Calculated properties

BaTiO3 (Pm, monoclinic), v_Ti (q = 0) center, periodic cell with 30 atoms | PBEsol | total spin moment per cell 4 μ_B | maximum atom-resolved spin moment 0.370 μ_B
CdZnTeSe (R3m, rhombohedral) | PET-OMAD-S (machine-learned potential) | mean atomic volume 28.0 Å^3/atom
NiRh2S4 (Fd-3m) | PET-OMat-S (machine-learned potential) | enthalpy of formation -0.48 eV/atom
AlIn3Ga4Sb8 (Cm, monoclinic) | r2SCAN (remark: doubtful: it includes the strain energy of another functional's geometry) | energy relative to the composition-weighted average of InGaSb2 and AlGaSb2 in their Cm forms 4.382 meV per atom